{"formula": "Ta3MoC2", "sg": "No. 156", "case": "neutral C vacancy (next to 3 Mo and 3 Ta), 24-atom supercell", "xc": "v2-sregTM", "density of states within about 0.4 eV of the Fermi level [states/eV per atom]": 0.495}
{"formula": "D022 VAl3", "case": "Sn dopant on an Al site (site 2 of 2), substituted fraction x = 1/27", "xc": "hybrid DFT (HSE06)", "density of states within about 0.4 eV of the Fermi level [states/eV per atom]": 0.099}
{"formula": "Ti6TaSiC4", "sg": "No. 187", "case": "neutral C vacancy (site 1 of 2), 48-atom supercell", "xc": "DFT-PBEsol", "density of states within about 0.4 eV of the Fermi level [states/eV per atom]": 0.496}
{"formula": "TiMo6Co", "sg": "No. 12", "case": "neutral Ti antisite on the Mo site (next to 3 Co, 10 Mo and 1 Ti), 24-atom supercell", "xc": "r²SCAN+rVV10", "density of states within about 0.4 eV of the Fermi level [states/eV per atom]": 0.713, "spin polarisation near the Fermi level [%]": 11.03, "net spin moment of the cell [μB]": 6.144, "largest spin moment on one atom [μB]": 1.847}
{"formula": "ScZr3Sn2", "sg": "No. 115", "case": "neutral Sn vacancy, 24-atom supercell", "xc": "vdW-DF3-opt1", "density of states within about 0.4 eV of the Fermi level [states/eV per atom]": 1.008}
{"formula": "Ir2CuZn5", "sg": "I4/mmm", "case": "Ru substituting for Ir, 1 in 8", "xc": "r²SCAN+D3(BJ)-ATM+SOC", "density of states within about 0.4 eV of the Fermi level [states/eV per atom]": 0.326}
{"formula": "Y4Pd3Ge", "sg": "No. 25", "xc": "HISS", "density of states within about 0.4 eV of the Fermi level [states/eV per atom]": 0.522}
{"formula": "Y5NiSe4", "sg": "No. 87", "xc": "rVV10", "density of states within about 0.4 eV of the Fermi level [states/eV per atom]": 0.642}